Calculated properties

Within r²SCAN, the P_{S} defect in a sheet of NbS₂H (1-in-18 replacement) (remark: doubtful) is found to have an ionisation energy of 6.84 eV.
Within HSE, a (101̄1) slab of MgZn₂N₂ in P3̄m1 (5.1-Å-thick slab) is found to have an ionisation energy of 4.19 eV.
A (110) slab of Sr₃PbTe₄ in P4/mmm (16.4-Å-thick slab) was studied in N12-SX, where its ionisation energy equals 4.69 eV.
A (010) slab of Ag₃AuS₂ in Ibam (12.7-Å-thick slab) was studied in HSE, where its ionisation energy equals 5.32 eV.
Within DFT-LDA, a (001) slab of LaVO₄ in I4₁/a (5.9-Å-thick slab) is found to have an ionisation energy of 7.13 eV.
A (001) slab of CsI₄ in P2₁/c (15.3-Å-thick slab) was studied in GGA-PBEsol, where its ionisation energy equals 5.48 eV.
Within r²SCAN, a sheet of WSSe in Pnma (1 layer) is found to have an ionisation energy of 5.57 eV.
Within HISS, a (100) slab of BeAg₂SnS₄ in I4̄ (8.4-Å-thick slab) is found to have an ionisation energy of 6.10 eV.
A (100) slab of KIO₂F₂ in Pca2₁ (4.1-Å-thick slab) was studied in r²SCAN, where its ionisation energy equals 7.36 eV.
Within r²SCAN+D4, the (11-20) surface of Ba2AuN in R3m (6.0 Å film) is found to have an ionisation energy of 2.66 eV.
A (010) slab of KLiBr₂ in Cmcm (21.7-Å-thick slab) was studied in r²SCAN, where its ionisation energy equals 6.90 eV.
Within HISS+SOC, the (010) surface of Hg3ZnS4 in Cm (10.1 Å film) is found to have an ionisation energy of 6.54 eV.